r²SCAN predicts that ordered Si-for-As substitution (1 per 8 As sites) in gallium(III) arsenide (F-43m) (neutral Ga<sub>8</sub>As<sub>7</sub>Si supercell, space group F-43m, uniaxial tension along [111], all other stress components relaxed) has a separation of the gallium–arsenic neighbours most extended by the load at 0% applied tensile strain of 2.459 Å, a separation of the gallium–arsenic neighbours most extended by the load at 1% applied tensile strain of 2.471 Å, a separation of the gallium–arsenic neighbours most extended by the load at 2.5% applied tensile strain of 2.492 Å, a separation of the gallium–arsenic neighbours most extended by the load at 5% applied tensile strain of 2.531 Å, a separation of the gallium–arsenic neighbours most extended by the load at 7.5% applied tensile strain of 2.579 Å and a separation of the gallium–arsenic neighbours most extended by the load at 10% applied tensile strain of 2.638 Å.